DFT results

Task: estimate the r²SCAN result for monoclinic Ni<sub>3</sub>Au<sub>2</sub>CuSn<sub>2</sub> (Pm) (uniaxial [100] strain of +2.4%).
Answer: longest Cu–X distance (X = first-shell neighbor) 2.976 Å and mean lateral strain ε<sub>lat</sub> -0.927 %

Task: estimate the r²SCAN result for triclinic Pd<sub>6</sub>CuAuIn<sub>2</sub> (P-1).
Answer: longest Cu–X distance (X = first-shell neighbor) 3.022 Å